PET-OMAD-S (machine-learned potential) run on AlCa2Rh (space group R3m, rhombohedral) finished: bulk modulus = 32 GPa
DFT (PBEsol) run on BGa2P3 (space group Cm, monoclinic) finished: bulk modulus = 103 GPa
r2SCAN+rVV10 run on As4Se3O4 (space group Amm2) finished: density of states within about 0.4 eV of the Fermi level = 0.076 states/eV per atom
hybrid DFT (HSE06) run on TlCuZrSe3 (space group Cmcm), neutral Zr-on-Tl antisite, 36-atom cell, from the pure elements (remark: doubtful: it includes the strain energy of another functional's geometry) finished: defect formation energy = 0.15 eV